First-principles data

ferroelectric orthorhombic hafnium oxide, H_i-Sc_Hf pair, charge -1, spin 1/2, about C1 symmetry, nucleus: H with 1 O at 1.03 Å, 2 Hf at 2.32 to 2.57 Å and 1 Sc at 2.39 Å, part of the defect and with the most spin; HSE06 (remark: this charge is never the stable one; the electron may be partly the host's own); ¹H HFC A_xx (principal value of smallest magnitude) -1.34 MHz; ¹H principal hyperfine coupling constant (intermediate in magnitude) -6.83 MHz; largest-magnitude eigenvalue of A(¹H) 59.9 MHz